DFT results

* atomic H on RuAl(100), Al termination, precovered by 14.9 H per nm², A = 1.07 nm²: rev-vdW-DF2 (remark: this method missed its lab check on clean surfaces) formation energy (against H2(g)) -0.31 eV, change in adsorption energy from the clean surface (positive if weaker) -0.12 eV
* O vacancy in the interfacial region between Al2O3 and the In-terminated InP(001) substrate, 4.6 Å into the amorphous Al2O3 from interface 1, the upper cation-terminated (001) face of InP against Al2O3, at a site bonded to 3 Al, Fermi level at the VBM of InP, against O2 molecules: r²SCAN (remark: one site in one model; not checked against measurements) formation energy (charge 0) 6.55 eV
* C2H5 adsorbed on the Al-terminated Al3Ti(110) surface pre-covered by 10.7 C nm⁻², A = 1.4 nm²: rev-vdW-DF2 (remark: this method missed its lab check on clean surfaces; the surface itself rearranges; the layer rearranges into a lower form than its reference; the layer has a lower arrangement that the search missed; may include a further rebuilding of the surface) formation energy (against CH4(g) and H2(g)) 0.19 eV, change in adsorption energy from the clean surface (positive if weaker) -1.00 eV
* Ni(iPr-dad) adsorbed on Ni/Si-terminated NiSi(010) (axes b < a < c), iPr-dad: 1,4-diisopropyl-1,4-diazabutadiene: r2SCAN+rVV10//rev-vdW-DF2 (remark: the same calculation in rev-vdW-DF2 missed its lab check; the surface itself rearranges) formation energy (against Ni(s), CH4(g), NH3(g) and H2(g)) 5.48 eV
* a P vacancy near the interface of pseudomorphic In0.5Ga0.5P on GaAs(001), 6.3 Å into the In0.5Ga0.5P from interface 1, at a site bonded to 2 Ga + 2 In, Fermi level at the VBM of GaAs, against black P: HISS (remark: one site in one model; includes a wider rearrangement of the stack; not checked against measurements) formation energy (charge -3) 7.58 eV
* interstitial O near the interface of amorphous HfO2 on monolayer MoS2, 5.5 Å into the amorphous HfO2 from interface 1, bonded to 1 Hf + 1 O at charge +1, bonded to 3 Hf at charge -2, Fermi level at the VBM of monolayer MoS2, against O2 molecules: r2SCAN+rVV10 (remark: one site in one model; not checked against measurements) formation energy (charge +1) 1.03 eV, formation energy (charge 0) 0.79 eV
* interstitial O near the interface of amorphous HfO2 on monolayer WSe2, 6.8 Å into the amorphous HfO2 from interface 2, bonded to 2 Hf + 1 O at charge 0, bonded to 3 Hf at charge -2, Fermi level at the VBM of monolayer WSe2, against O2 molecules: r2SCAN+rVV10 (remark: one site in one model; not checked against measurements) formation energy (charge 0) 0.60 eV
* adsorbed CH2OH on Ir(100): r2SCAN+rVV10//rev-vdW-DF2 (remark: the same calculation in rev-vdW-DF2 missed its lab check; some starts fell apart, so it may be short-lived) formation energy (against CH4(g), H2O(g) and H2(g)) 0.52 eV
* F dopant at the O site of amorphous Ga-Zn-O with cation ratio Ga:Zn = 1:1, O site, originally CN = 3 with r(O–Ga) = 1.86, 1.87 Å and r(O–Zn) = 1.93 Å, EC − EF = 0, w.r.t. ½F2 and ½O2: HISS (remark: a learned potential made the glass; not checked against measurements; one site in one model; includes a lasting rearrangement of the glass) formation energy (charge -1) -0.85 eV
* Si(CH3)3 adsorbed on Al/Cu-terminated θ-CuAl2(101): r2SCAN+rVV10//rev-vdW-DF2 (remark: the same calculation in rev-vdW-DF2 missed its lab check) formation energy (against CH4(g), SiH4(g) and H2(g)) 0.21 eV
* CHCHCHC* on CsCl-structured RuSi(110), Ru/Si-terminated, precovered with 14.4 Si nm⁻², A = 0.97 nm²: r2SCAN+rVV10//rev-vdW-DF2 (remark: the same calculation in rev-vdW-DF2 missed its lab check on clean surfaces; the surface itself rearranges) formation energy (against CH4(g) and H2(g)) 5.26 eV, change in adsorption energy from the clean surface (positive if weaker) -0.33 eV
* NH2NH adsorbed on Ru(10-15) precovered with 1.2 dmpd per nm², 1.69 nm² cell, dmpd: 2,4-dimethylpentadienyl: rev-vdW-DF2 (remark: this method missed its lab check on clean surfaces) formation energy (against NH3(g) and H2(g)) 0.23 eV
* cyclo-CH(SiH2)CHCHCHCH adsorbed on the Si/Ti-terminated Ti5Si3(0001) surface: optB88-vdW//rev-vdW-DF2 (remark: the same calculation in rev-vdW-DF2 missed its lab check; the program warned about an electronic state; some starts fell apart, so it may be short-lived) formation energy (against SiH4(g), CH4(g) and H2(g)) 3.43 eV
* N dopant at the O site of amorphous In-Ga-O with cation ratio In:Ga = 1:5, O site originally coordinated by three Ga at 1.84, 1.85 and 2.14 Å, Fermi level at the CBM, relative to ½N2 and ½O2: HISS (remark: a learned potential made the glass; not checked against measurements, and a related check on crystals missed; a single hole may be bound too weakly; one site in one model) formation energy (charge 0) 4.48 eV
* interstitial O near the interface of amorphous Al2O3 on amorphous In3GaZn2O8, 2.4 Å into the amorphous In3GaZn2O8 from interface 1, bonded to 2 Ga + 1 O at charge +2, bonded to 2 Ga + 1 Zn at charge -2, Fermi level at the VBM of amorphous In3GaZn2O8, against O2 molecules: HSE (remark: one site in one model; its depth differs with its charge; not checked against measurements) formation energy (charge -1) 3.51 eV
* Al(CH3CH(CH2)CH3)Br adsorbed on Al-terminated D023-ZrAl3(110): rev-vdW-DF2 (remark: this method missed its lab check) formation energy (against Al(s), HBr(g), CH4(g) and H2(g)) 0.04 eV